PBEsol predicts that Sr2Au4ZnAgAl4 (C2/m) (at 1 GPa) has a cell volume per atom of 20.2 Å3/atom. MS-PBEl gives Pt5AlSi (P4/mmm, tetragonal) a cell volume per atom of 14.8 Å3/atom.